Simulation summary

1. Al(N(CH3)2)3 adsorbed on Al/Ni-terminated NiAl(110): rev-vdW-DF2 (remark: this method missed its lab check) adsorption energy ΔE_ads (exothermic negative) -2.57 eV, formation energy relative to Al(s), CH4(g), NH3(g) and H2(g) 2.40 eV
2. splitting of adsorbed CH3CH2CH into adsorbed CH3CH2C and one hydrogen adatom on the nitrogen-terminated (10-11) plane of epsilon-phase TaN: harmonic transition-state theory on r²SCAN+rVV10//rev-vdW-DF2 (remark: the same calculation in rev-vdW-DF2 missed its lab check on barriers) base-10 logarithm of the forward reaction rate constant in s⁻¹ at 200 °C 9.6, base-10 logarithm of the forward reaction rate constant in s⁻¹ at 300 °C 10.1, base-10 logarithm of the forward reaction rate constant in s⁻¹ at 400 °C 10.5, log10(k_rev/s⁻¹) at 300 °C, per site at unit coverages 2.9